Calculated properties

Within r2SCAN+rVV10, the reaction O-Zr(C5H5)(NMe2)2* + H2O → O-Zr(C5H5)(NMe2)(OH)* + HNMe2 (co-reactant's ligand exchange; following O-H* + ZrCp(NMe2)3 → O-Zr(C5H5)(NMe2)2* + HNMe2; the grafted Zr is bonded to two O of the surface) on hydroxylated monoclinic HfO2(-111) with 2.3 terminal and 2.3 bridging OH/nm² (1.31 nm² supercell) (remark: this method missed its lab check on barriers; a higher saddle may lie on the way; the barrier may be largely the molecule's release from another site) is found to have an energy barrier measured from the adsorbed state of 2.09 eV, an apparent activation energy (TS relative to the separated reactants) of 0.74 eV and a ΔE‡_rev (adsorbed products) of 0.81 eV. Within RPBE//r2SCAN+rVV10, the etch step (*N)2SiF2 + ClF3(g) → (*N)SiF3 + *N(ClF2) (ClF3 breaking the Si-N back bond; once the site has reacted with 1 HF) on amorphous Si3N4 with 4.3 F and 4.3 NH per nm² (at the Si that starts bonded to F at 1.58, F at 1.58, N at 1.72 and N at 1.74 Å, whose 1.72 Å bond breaks, 1.16 nm² cell) (remark: r2SCAN+rVV10 missed its lab check on barriers; a lower path may exist; its edge-sharing tetrahedra may be unusually reactive; one patch of a glass that a learned potential made; one site of one small amorphous model; the surface is metastable, as it has a lower form) is found to have an activation energy E_a with respect to the adsorbed reactant state of 0.73 eV, an E(TS) − E(separated reactants) of 0.79 eV, a backward activation energy E_a,b of 1.98 eV and an overall activation energy (maximum energy increase from any state to any subsequent state) of 0.79 eV. The reaction Sn(NMe2)4 → Sn(NMe2)3* + NMe2* (dissociative adsorption) on bare α-quartz SiO2(0001), closed by siloxane bridges (1.44 nm² supercell) was studied in RPBE//r2SCAN+rVV10 (remark: r2SCAN+rVV10 missed its lab check on barriers; may be largely strain), where its energy barrier measured from the adsorbed state equals 4.01 eV, its apparent activation energy (TS relative to the separated reactants) equals 4.70 eV and its overall activation energy, largest rise from any state to a later one equals 4.70 eV. The reaction Si-O + CH3OH → Si-OCH3 + H-O of one molecule with one Si-O bond in non-crystalline silicon oxycarbide containing 9 atom % C but no H (simulation cell Si42C10O64) (3 typical bonds, averaged) was studied in r2SCAN+rVV10 (remark: barely checked against measurements; the glass is a bond-switching model; probably about 0.2 eV too low, to judge by coupled cluster on molecules; at some sites it includes the molecule's move from another atom, where it may react more easily), where its energy barrier relative to the most stable pre-reaction complex at the bond equals 2.27 eV. Within RPBE//r2SCAN+rVV10, the reaction N2H4 → NHNH2* + H* (dissociative adsorption) on bare Ti(0001) facet (1.19 nm² supercell) (remark: r2SCAN+rVV10 missed its lab check on barriers; its electronic state is in doubt; may bind too weakly, as it quenches the slab's magnetism in r2SCAN+rVV10; r2SCAN+rVV10's magnetism here may be an artefact) is found to have an energy barrier measured from the adsorbed state of 0.31 eV. Within rev-vdW-DF2//r2SCAN+rVV10, the reaction H2(g) + CH3* → H* + CH4(g) (exchange with a surface group; the molecule's H atom bonds to the surface group's C atom, and the rest of the molecule stays on the surface) at a surface Al atom on otherwise clean AlSb(110) surface (neighbouring Sb site occupied by H, cell area 1.61 nm²) (remark: not checked against measurements) is found to have an energy barrier measured from the adsorbed state of 1.25 eV, an apparent activation energy (TS relative to the separated reactants) of 1.19 eV, a ΔE‡_rev (adsorbed products) of 1.27 eV and an energetic span δE, max(E_j − E_i) with state j after state i, desorption included of 1.25 eV. The reaction H* + H* → H2(g) (recombinative desorption) at two top atoms that face each other across a trough (In-H and As-H) on otherwise clean InAs(110) surface (1.57 nm² supercell) was studied in rev-vdW-DF2//r2SCAN+rVV10 (remark: r2SCAN+rVV10 missed its lab check on barriers), where its activation energy equals 0.50 eV and its ΔE‡_rev (adsorbed products) equals 1.06 eV. Within rev-vdW-DF2//r2SCAN+rVV10, the reaction O-Al(OMe)2* + H2O → O-Al(OH)(OMe)* + MeOH (co-reactant's ligand exchange; following O-H* + Al(OMe)3 → O-Al(OMe)2* + MeOH; the grafted Al is bonded to one O and two OH of the surface) on hydroxylated α-Al2O3(0001), with 15.3 bridging OH per nm² (cell area 1.37 nm²) (remark: r2SCAN+rVV10 missed its lab check on barriers) is found to have a reaction barrier with respect to the adsorbed initial state of 0.37 eV, a ΔE‡ relative to separated reactants of -0.31 eV, a ΔE‡_rev (adsorbed products → TS) of 0.06 eV and an overall barrier height including desorption, max(E_j − E_i) over all states i and later states j of 0.75 eV. Within HSE06-D3(BJ)//r2SCAN+rVV10, the reaction GeCl3* → GeCl2* + Cl* (decomposition of an adsorbed fragment; the group's Cl moves to a surface Ge atom that is two bonds from its site, and its Ge atom bonds to a surface Ge atom that is two bonds from its site) at the two atoms of one dimer (Ge-GeCl3 and Ge-Cl) on otherwise clean Si(001)-2×1, with its top layer of Ge (2.36 nm² cell) (remark: r2SCAN+rVV10 missed its lab check on barriers; a state with two lone dangling bonds may have a lower, spin-polarized form; may be too high, as neighbouring dimers tilt alike at a saddle) is found to have an activation energy of 0.71 eV and a ΔE‡_rev of 0.83 eV. Within HSE06-D3(BJ)//r2SCAN+rVV10, the etch step *InF3 + HF(g) → *InF3-F + H (on 1 O) (HF splitting its H-F bond) on fluorinated (111) surface of bixbyite In2O3 (10.1 F per nm²) (at a site with one In that starts bonded to O at 2.09, O at 2.17, O at 2.29, F at 2.11, F at 2.16 and F at 2.24 Å, 1.78 nm² cell) (remark: not checked against measurements; a barrierless path may exist; a higher saddle may lie on the way; a lower path may exist; a surface atom is also pulled from its site; the surface has many forms, and lower ones may exist) is found to have an activation energy E_a with respect to the adsorbed reactant state of 1.31 eV, an E(TS) − E(separated reactants) of 0.53 eV and a backward activation energy E_a,b of 0.78 eV. The etch step I2(g) → I (on a further Si) + I (on a further Si), with the surface's Si-Si parted, and Si-H formed (the first reaction of I2 near the Si-Si back bond of (*Si)3SiI) on Si(111) with a monolayer of H (one on each outermost Si atom) (cell area 1.15 nm²) was studied in RPBE//r2SCAN+rVV10 (remark: r2SCAN+rVV10 missed its lab check on barriers; another bond may react more easily), where its activation energy E_a with respect to the adsorbed reactant state equals 1.50 eV, its E(TS) − E(separated reactants) equals 1.51 eV, its backward activation energy E_a,b equals 0.26 eV and its overall activation energy (maximum energy increase from any state to any subsequent state) equals 1.51 eV. The ligand transfer F* + BCl3 → Cl* + BFCl2, which hands Cl to a top Ga atom (originally bonded to 3 F and 2 O) on β-Ga2O3(010) slab with a fluorinated surface holding 11.6 F per nm² (1.37 nm² supercell) was studied in ωB97M-V//r2SCAN+rVV10 (remark: r2SCAN+rVV10 missed its lab check on barriers; no saddle was found; the ligand ends on another atom; the surface is metastable, as it has a lower form), where its energy barrier from the adsorbed state equals 0.54 eV. Within rev-vdW-DF2 on r2SCAN+rVV10 geometries, the reaction Ti-O + HCl → Ti-Cl + H-O of one molecule with one Ti-O bond in a-TiO2 (at the bond with the lowest-energy activated complex found) (remark: barely checked against measurements; a learned potential made the glass; probably about 0.2 eV too low, to judge by coupled cluster on molecules; the search is unsure in glasses with a metal; the molecule may have easier ways to react; the attacked bond doesn't fully break) is found to have an energy barrier relative to the most stable pre-reaction complex at the bond of 0.03 eV. Within rev-vdW-DF2 on r2SCAN+rVV10 geometries, the reaction Zn-O + NH3 → Zn-NH2 + H-O of one molecule with one Zn-O bond in a-InGaZnO4 (single representative site, bond length 1.97 Å, nearest neighbors 5 O for the attacked Zn and 1 Zn and 3 In for the leaving O, whose other bonds lie at 92°, 115° and 139° to the breaking bond) (remark: barely checked against measurements; a learned potential made the glass; other bonds change too; probably about 0.2 eV too low, to judge by coupled cluster on molecules; the search is unsure in glasses with a metal; includes the molecule's move from another atom, where it may react more easily; the attacked bond doesn't fully break) is found to have an energy barrier relative to the most stable pre-reaction complex at the bond of 1.84 eV. Within ωB97M-V//r2SCAN+rVV10, the ligand transfer F* + Hacac → acac* + HF, which hands acac to the added Hf atom (originally bonded to 6 F) on HfF4(100) with one added HfF4 unit (1.52 nm² supercell) (remark: r2SCAN+rVV10 missed its lab check on barriers; a higher saddle may lie on the way; a lower path may exist) is found to have an energy barrier from the adsorbed state of 1.81 eV, an energy of the transition state relative to the isolated reactants of -0.37 eV and a reverse barrier from an intermediate of 1.29 eV. The reaction PH3(g) → PH2* + H* (dissociative adsorption) at two bonded surface atoms (bare C and bare C) on diamond (110) face with all other surface sites capped by H atoms (1.07 nm² supercell) was studied in HSE06-D3(BJ)//r2SCAN+rVV10 (remark: r2SCAN+rVV10 missed its lab check on barriers), where its energy barrier measured from the adsorbed state equals 0.30 eV, its apparent activation energy (TS relative to the separated reactants) equals 0.01 eV, its ΔE‡_rev equals 2.65 eV and its overall activation energy, largest rise from any state to a later one equals 0.30 eV. Within RPBE//r2SCAN+rVV10, the etch step (*C)3Si• + CH3F(g) → (*C)3SiF + CH3(g) (the dangling bond taking F from CH3F) on 4H-SiC(0001) surface with each topmost Si atom terminated by one H atom (cell area 0.98 nm²) (remark: r2SCAN+rVV10 missed its lab check on barriers; a barrierless path may exist; on the hexagonally stacked one of this polytype's two terraces; semilocal DFT tends to lower or remove radicals' barriers) is found to have an activation energy E_a with respect to the adsorbed reactant state of 0.67 eV, an E(TS) − E(separated reactants) of 0.70 eV and a ΔE‡_rev (adsorbed products → TS) of 2.10 eV. The ligand transfer O* + SOBr2 → O-SOBr* + Br*, which hands Br to a top Mg atom (originally bonded to 5 O) on bare MgO(100) surface (1.41 nm² supercell) was studied in ωB97M-V//r2SCAN+rVV10 (remark: not checked against measurements; the ligand ends on another atom), where its energy barrier from the adsorbed state equals 0.42 eV, its energy of the transition state relative to the isolated reactants equals -0.31 eV and its reverse barrier (from the adsorbed state) equals 1.48 eV. Within rev-vdW-DF2 on r2SCAN+rVV10 geometries, the reaction Ge-S + NH3 → Ge-NH2 + H-S of one molecule with one Ge-S bond in a-GeS2 (3 typical bonds, averaged) (remark: barely checked against measurements; a learned potential made the glass; probably about 0.2 eV too low, to judge by coupled cluster on molecules; at some sites a higher saddle may lie on the way; at some sites it includes the molecule's move from another atom, where it may react more easily) is found to have an energy barrier relative to the most stable pre-reaction complex at the bond of 1.18 eV. The reaction I* + H* → HI(g) (recombinative desorption) at facing atoms of two dimer rows (Ge-I and Ge-H) on otherwise H-saturated Ge(001)(2×1) (2.56 nm² supercell) was studied in HSE06-D3(BJ)//r2SCAN+rVV10 (remark: r2SCAN+rVV10 missed its lab check on barriers; no saddle was found), where its activation energy equals 2.85 eV. The reaction N2H4 → NHNH2* + H* (dissociative adsorption) on bare Cu(111) facet (0.88 nm² supercell) was studied in rev-vdW-DF2//r2SCAN+rVV10 (remark: r2SCAN+rVV10 missed its lab check on barriers), where its energy barrier measured from the adsorbed state equals 1.25 eV, its apparent activation energy (TS relative to the separated reactants) equals 0.50 eV, its ΔE‡_rev equals 1.12 eV and its overall activation energy, largest rise from any state to a later one equals 1.25 eV. The reaction Si-O + NH3 → Si-NH2 + H-O of one molecule with one Si-O bond in a-CaMgSi2O6 (3 typical bonds, averaged) was studied in PBE0-D3(BJ) on r2SCAN+rVV10 geometries (remark: barely checked against measurements; a learned potential made the glass; probably about 0.2 eV too low, to judge by coupled cluster on molecules; the search is unsure in glasses with a metal; includes the molecule's move from another atom, where it may react more easily), where its energy barrier relative to the most stable pre-reaction complex at the bond equals 1.02 eV. The reaction O-Ta(NMe2)4* + H2O → O-Ta(NMe2)3(OH)* + HNMe2 (co-reactant's ligand exchange; following O-H* + Ta(NMe2)5 → O-Ta(NMe2)4* + HNMe2; the grafted Ta is bonded to one O and one OH of the surface) on amorphous Ta2O5 with 4.7 OH groups per square nanometer (1.27 nm² supercell) was studied in ωB97M-V//r2SCAN+rVV10 (remark: r2SCAN+rVV10 missed its lab check on barriers; a barrierless path may exist; one patch of a glass that a learned potential made), where its energy barrier measured from the adsorbed state equals 0.09 eV, its apparent activation energy (TS relative to the separated reactants) equals -0.03 eV and its ΔE‡_rev (adsorbed products) equals 0.88 eV. Within r2SCAN+rVV10, the reaction InMe3 → InMe2* + Me* (dissociative adsorption) on bare Cu2O(111) (1.24 nm² cell) (remark: this method missed its lab check on barriers; a lower path may exist; a more strongly bound state lies off this path; the gas binds more strongly elsewhere, from where a barrier would be higher; the reference surface relaxed to a lower form; the surface rearranged as it relaxed) is found to have a reaction barrier with respect to the adsorbed initial state of 0.40 eV. The reaction Si-O + NH3 → Si-NH2 + H-O of one molecule with one Si-O bond in amorphous Zn2SiO4 (at one 1.6 Å bond picked for a low transition state, with the attacked Si bonded to 4 O, and the leaving O to 1 Si and 1 Zn at an angle of 109° to the bond) was studied in r2SCAN on r2SCAN+rVV10 geometries (remark: barely checked against measurements; a learned potential made the glass; other bonds change too; probably about 0.2 eV too low, to judge by coupled cluster on molecules; the search is unsure in glasses with a metal; includes the molecule's move from another atom, where it may react more easily; leaves out any barrier to the bond's final parting), where its energy barrier relative to the most stable pre-reaction complex at the bond equals 1.11 eV. Within RPBE//r2SCAN+rVV10, the reaction O-H* + Si2Cl6 → O-Si(SiCl3)Cl2* + HCl (first ligand exchange; SiCl3 = trichlorosilyl) on hydroxylated m-ZrO2(-111) surface with 2.3 nm⁻² terminal OH, 2.3 nm⁻² bridging OH and 2.3 nm⁻² H2O (cell area 1.33 nm²) (remark: r2SCAN+rVV10 missed its lab check on barriers; a higher saddle may lie on the way; other bonds change too; the saddle covers only a later part of the step) is found to have a forward barrier relative to the initial state of the path of 0.38 eV, a ΔE‡ relative to separated reactants of 0.39 eV and an overall barrier height including desorption, max(E_j − E_i) over all states i and later states j of 0.39 eV. Within RPBE//r2SCAN+rVV10, the reaction ZnEt2 → ZnEt* + Et* (dissociative adsorption) on monolayer MoS2, with one top S in 16 missing (1.40 nm² supercell) (remark: r2SCAN+rVV10 missed its lab check on barriers) is found to have an energy barrier measured from the adsorbed state of 1.77 eV, an apparent activation energy (TS relative to the separated reactants) of 2.14 eV and an overall activation energy, largest rise from any state to a later one of 2.17 eV. Within ωB97M-V//r2SCAN+rVV10, the reaction O-GaCl2* + H2O → O-GaCl(OH)* + HCl (co-reactant's ligand exchange; following O-H* + GaCl3 → O-GaCl2* + HCl; the grafted Ga is bonded to one O and one OH of the surface) on hydroxylated wurtzite ZnO(0001) with 5.6×10¹⁴ cm⁻² bridging OH groups (1.08 nm² supercell) (remark: r2SCAN+rVV10 missed its lab check on barriers; the barrier may be largely the molecule's release from another site; the polar slab has an unscreened field; the products lie above the transition state; the reference surface relaxed to a lower form; the saddle covers only part of the step) is found to have an energy barrier measured from the adsorbed state of 1.44 eV and an apparent activation energy (TS relative to the separated reactants) of 0.32 eV. The reaction BH3 → BH2* + H* (dissociative adsorption) on bare Pt(111) facet (1.07 nm² supercell) was studied in r2SCAN+rVV10 (remark: this method missed its lab check on barriers; no saddle was found; the barrier from the intact adsorbed state is unknown), where its E_a from the start of the path equals 0.00 eV. The etch step *GaF + HF(g) → *GaF-F + H (on 1 N) (HF splitting its H-F bond) on (10-10) face of GaN with one F adsorbed on each topmost Ga site and one H on each topmost N site (cell area 0.99 nm²) was studied in r2SCAN+rVV10 (remark: not checked against measurements; a higher saddle may lie on the way; the saddle covers only a later part of the step), where its activation energy E_a with respect to the adsorbed reactant state equals 1.72 eV and its E(TS) − E(separated reactants) equals 1.09 eV.